DFT results

- Sc2CoSi2 in C2/m, (010) surface, 7.8 Å film: DFT-LDA work function φ 3.88 eV
- Fe2PdNi intermetallic in I4/mmm, No. 139, (100)-oriented surface, 3.6 Å slab: DFT (PBEsol) E_surf 2.30 J/m²
- TiMnO4 (titanium manganese oxide) in P2/c, No. 13, (001)-oriented surface, 7.3 Å slab: DFT (r2SCAN) (remark: not the ground state) CBM depth below vacuum 5.99 eV
- FeCo2Pt in I-4m2: HISS calculated E_gap 0.00 eV
- NbMo4 intermetallic in I4/m, No. 87, substitutional Zr impurity at the Nb site, 1 of 5 replaced: r²SCAN+rVV10 substitution energy 0.31 eV
- Sc3Ru2Cu intermetallic in P4/mmm, No. 123: DFT (r2SCAN) lattice constant a 3.240 Å, lattice parameter c 9.512 Å, density 6.660 g cm⁻³, average nearest-neighbor distance ⟨d_NN⟩ 2.752 Å, average nearest-neighbor distance around Cu (CN = 14) 2.990 Å
- CsTbS2 (cesium terbium sulfide) in R-3m, No. 166, (11-20)-oriented surface, 4.1 Å slab: DFT (PBEsol) E_surf 0.46 J/m²
- Pt6CoAl2 intermetallic in Fmmm, No. 69: DFT (PBEsol) formation energy -0.57 eV per atom
- Zr4TeSe3 in Pmm2, No. 25: DFT (PBEsol) polycrystalline transverse sound velocity 3.168 km s⁻¹, θ_D from elastic constants 383.8 K
- HfTiS4 (hafnium titanium sulfide) in P2_1, No. 4, (100)-oriented surface, 5.8 Å slab: DFT (PBEsol) E_surf 0.24 J/m²
- Mg5Al9 intermetallic in R-3m, No. 166, substitutional Si impurity at the Al site (site 1 of 3), 1 of 36 replaced: DFT (r2SCAN) substitution energy 0.36 eV
- RuFeP4 (ruthenium iron phosphide) in P2/m, No. 10, (110)-oriented surface, 7.3 Å slab: DFT (PBEsol) E_surf 1.74 J/m²
- NaIBr2(11-20) slab in P6_3/mmc, No. 194, 6.9 Å slab: r²SCAN+D3(BJ) calculated lowest direct band-gap energy E_dir 1.705 eV
- KCr3S5 (potassium chromium sulfide) in C2/m, No. 12, neutral missing S atom (site 4 of 5), 36-atom host supercell: ωB97X (remark: not the ground state; doubtful) calculated largest energy gap near the Fermi level 5.288 eV
- Au3Ag2In2 intermetallic in C2/m, No. 12, (110)-oriented surface, 7.6 Å slab: DFT (PBEsol) electronic density of states near the Fermi level (within about 0.2 eV) 0.325 states/eV per atom
- SrAgAl6 intermetallic in P4/mmm, No. 123, neutral missing Sr atom, supercell size: 32 atoms, reference: pure elements: vdW-DF2 (remark: doubtful: it includes the strain energy of another functional's geometry) energy of formation 2.03 eV
- TiSi2O6 in Cc: hybrid DFT (HSE06) (remark: doubtful: it includes the strain energy of another functional's geometry) enthalpy of mixing ΔH_mix from the C2/c end members SiO2 and TiO2 9.090 meV/atom
- Ag2FeSnSe4 (silver iron tin selenide) in Pmn2_1, No. 31, substitutional Pb impurity at the Sn site, 1 of 4 replaced: DFT (PBEsol) net magnetic moment of the simulation cell (spin only) 0.055 Bohr magnetons, largest local spin magnetic moment μ_spin 3.084 Bohr magnetons
- SnPt2O6 (tin platinum oxide) in C2/m, No. 12, 2D form, 1-layer: rVV10 cleaving energy 0.48 J/m²
- hafnium diantimonide (HfSb2) in I4/mcm, No. 140, (101)-oriented surface, 4.5 Å slab: hybrid DFT (HSE06) (remark: doubtful: it includes the strain energy of another functional's geometry) E_surf 0.98 J/m²
- Ba2CuTeO6 in I4/mmm: DFT (PBEsol) (remark: doubtful: two programs disagree under PBEsol) spin polarization ratio near the Fermi energy -33.97 %
- K2LiAgSe2 (potassium lithium silver selenide) in P-4m2, No. 115: DFT-LDA V/N 23.2 A^3/atom
- BiGaO3 in Pnma: DFT (PBEsol) (remark: doubtful) electron effective mass 0.63 m₀
- θ-TaN in P-6m2, (11-20) surface, 4.4 Å film: SevenNet-0 (machine-learned potential) E_surf 2.12 J/m²